Simulation summary

compound	symmetry	case	method	remark	result
Ru₄RhNi	P3m1	(112̄0) facet, 8.0 Å thick	r2SCAN	-	D(E) averaged from about 0.2 eV below to about 0.2 eV above EF 1.446 states/eV per atom
Sc₃Ru₂NiSn₃	-	(10-10) film, around 13 Å in thickness, indices relative to the ordered structure's axes, outermost Sc exchanged for Hf	LDA	-	D(E) averaged from about 0.2 eV below to about 0.2 eV above EF 0.646 states/eV per atom
Y₃MnAl₃Ge₂	P6̄2m	(101̄0) facet, 6.0 Å thick	r2SCAN	not the ground state	D(E) averaged from about 0.2 eV below to about 0.2 eV above EF 0.450 states/eV per atom; spin polarisation in the vicinity of the Fermi level -45.09 %; maximum spin magnetic moment on a single atom 3.514 μ_B
Sc₃PtGa₂Al₃	P6̄2m	(101̄0) facet, 17.3 Å thick	v2-sregTM	-	D(E) averaged from about 0.2 eV below to about 0.2 eV above EF 0.473 states/eV per atom
ZrCoBC	P4/nmm	(100) facet, 8.4 Å thick	vdW-DF3-opt1	-	D(E) averaged from about 0.2 eV below to about 0.2 eV above EF 0.524 states/eV per atom
LaCuNiGe₂	I4̄m2	-	PBEsol	-	D(E) averaged from about 0.2 eV below to about 0.2 eV above EF 0.447 states/eV per atom
Sr₂YCu₃O₆	P4/mmm	(101) facet, 7.1 Å thick	r2SCAN	-	D(E) averaged from about 0.2 eV below to about 0.2 eV above EF 0.373 states/eV per atom
W₇Mo₅	C2/m	(100) facet, 6.7 Å thick	PBEsol	-	D(E) averaged from about 0.2 eV below to about 0.2 eV above EF 0.932 states/eV per atom
IrPdGe	P4/nmm	-	PBEsol	-	D(E) averaged from about 0.2 eV below to about 0.2 eV above EF 0.695 states/eV per atom
CoV	Pm3̄m	(110) facet, 6.1 Å thick	N12	-	D(E) averaged from about 0.2 eV below to about 0.2 eV above EF 1.561 states/eV per atom; spin polarisation in the vicinity of the Fermi level 21.33 %; maximum spin magnetic moment on a single atom 1.083 μ_B
Y2Mo2Ge2C	C2/m	(100) surface, 4.6 Å film	PBEsol	-	D(E) averaged from about 0.2 eV below to about 0.2 eV above EF 0.707 states/eV per atom
MnRu₂As	Fm3̄m	-	PBEsol	-	D(E) averaged from about 0.2 eV below to about 0.2 eV above EF 0.605 states/eV per atom; average Fermi velocity 3.153 10⁵ m/s; spin polarisation in the vicinity of the Fermi level 91.87 %; G_VRH 101.4 GPa; E_Hill 267.4 GPa; C11 363.9 GPa
MgIrP	P21/c	(010) surface, 5.2 Å film	PBEsol	-	D(E) averaged from about 0.2 eV below to about 0.2 eV above EF 0.526 states/eV per atom
post-perovskite NaCoF₃	-	(110) facet, 11.4 Å thick	PBEsol	doubtful: the cell isn't fully relaxed	D(E) averaged from about 0.2 eV below to about 0.2 eV above EF 0.786 states/eV per atom; spin polarisation in the vicinity of the Fermi level -100 %; maximum spin magnetic moment on a single atom 2.612 μ_B
Zr₂TaTe₆	C2/m	sheet, 2-layer	r²SCAN+D3(BJ)	-	D(E) averaged from about 0.2 eV below to about 0.2 eV above EF 0.439 states/eV per atom
Ti₂Cr₂C₃N	R3̄m	-	r2SCAN	-	D(E) averaged from about 0.2 eV below to about 0.2 eV above EF 0.442 states/eV per atom
AuAgSn₂	P2₁/m	-	WC	-	D(E) averaged from about 0.2 eV below to about 0.2 eV above EF 0.403 states/eV per atom
TiNb₂V	F4̄3m	(110) facet, 4.5 Å thick	PBEsol	-	D(E) averaged from about 0.2 eV below to about 0.2 eV above EF 1.498 states/eV per atom; maximum spin magnetic moment on a single atom 0.000 μ_B
Rh3CuZn2	Cmmm	(010) surface, 12.6 Å film	PBEsol	-	D(E) averaged from about 0.2 eV below to about 0.2 eV above EF 1.332 states/eV per atom
Zr2PdGe2	P4/mbm	(100) surface, 6.6 Å film	HSE06	doubtful: the average over energy may be far from the value at the Fermi level itself, and can even change the other way	D(E) averaged from about 0.2 eV below to about 0.2 eV above EF 0.369 states/eV per atom
Hf₄RhCu	P4/mmm	-	HSE06	-	D(E) averaged from about 0.2 eV below to about 0.2 eV above EF 0.473 states/eV per atom
Sc₂HfPd₃Ge₃	Amm2	(110) facet, 7.3 Å thick	HSE06	-	D(E) averaged from about 0.2 eV below to about 0.2 eV above EF 0.396 states/eV per atom
Ru₃Rh₂CoAl₆	Immm	(001) facet, 18.8 Å thick	PBEsol	-	D(E) averaged from about 0.2 eV below to about 0.2 eV above EF 0.462 states/eV per atom
fluorite-type iron disilicide	-	-	TM	-	D(E) averaged from about 0.2 eV below to about 0.2 eV above EF 0.867 states/eV per atom; average Fermi velocity 4.165 10⁵ m/s
HfTi₄C₅	I4/m	(110) facet, 9.8 Å thick	r2SCAN	-	D(E) averaged from about 0.2 eV below to about 0.2 eV above EF 0.139 states/eV per atom
YAgSn	P63mc	(10-10) surface, 8.1 Å film	r2SCAN	-	D(E) averaged from about 0.2 eV below to about 0.2 eV above EF 0.453 states/eV per atom
Ca₂RhN₂	I4/mmm	(001) facet, 18.4 Å thick	HSE06	-	D(E) averaged from about 0.2 eV below to about 0.2 eV above EF 0.503 states/eV per atom
PtNi2Cu5	I4/mmm	(100) surface, 5.4 Å film	HSE06	-	D(E) averaged from about 0.2 eV below to about 0.2 eV above EF 0.216 states/eV per atom; spin polarisation in the vicinity of the Fermi level 18.51 %; maximum spin magnetic moment on a single atom 0.955 μ_B
U₂Co₂In	P4/mbm	-	r2SCAN	-	D(E) averaged from about 0.2 eV below to about 0.2 eV above EF 1.351 states/eV per atom
Sc₄IrNi₂	R3̄m	-	mBEEF	-	D(E) averaged from about 0.2 eV below to about 0.2 eV above EF 0.473 states/eV per atom
Y₃Ni₂CuAl₃	P6̄2m	-	vdW-DF3-opt2	-	D(E) averaged from about 0.2 eV below to about 0.2 eV above EF 0.661 states/eV per atom
indium(III) antimonide (InSb)	-	(110) film, approximately 8 Å thick, with As on the outermost Sb sites	WC	-	D(E) averaged from about 0.2 eV below to about 0.2 eV above EF 1.024 states/eV per atom